the reaction Ru(dmpd)2* → Ru(CH3C(CH2)CHC(CH2)CH2)(dmpd)* + H* on Ru(10-15), dmpd: 2,4-dimethylpentadienyl | rev-vdW-DF2 (remark: this method puts whole depositions too far uphill) | reaction energy (each species adsorbed separately): -1.50 eV
Mo(PF2)(PF3)3* dissociation into Mo(PF3)3* and PF2* on Mo(110) | optB88-vdW//rev-vdW-DF2 (remark: this method puts whole depositions too far uphill) | reaction energy (each species adsorbed separately): -0.32 eV